Calculated properties

At the r2SCAN level, CdGeAsP in P1 (remark: doubtful: it includes the strain energy of another functional's geometry) shows a CdGeP$_{2}$–CdGeAs$_{2}$ mixing energy (Cm endmembers as reference) of 4.661 meV per atom.